Calculated properties

ordered In0.125Ga0.375Al0.5As in #160 | DFT-HSE06 | CBM effective mass: 0.09 m₀
CoP2O6 in P-31m | r²SCAN+rVV10 (remark: not the ground state) | CBM effective mass: 4.37 m₀
ordered AlAs0.75Sb0.25 in #25 | TASK (remark: doubtful) | CBM effective mass: 0.28 m₀
Al3AsSb2 in #156 | DFT-PBEsol | CBM effective mass: 0.10 m₀
ordered GeS0.5Se1.5 in #8 | MVS | CBM effective mass: 0.55 m₀
SrGa2O4 in #227 | DFT-r2SCAN | CBM effective mass: 0.30 m₀
ordered In0.4Ga0.4Al0.2As in #119 | DFT-PBEsol (remark: doubtful: the gap is so narrow that the bands may be inverted) | CBM effective mass: 0.02 m₀
I4Br3F in Imm2 | PBEsol+D3 (remark: doubtful: it relaxed to a cell whose proportions differ from the given one's by over 8%) | CBM effective mass: 0.35 m₀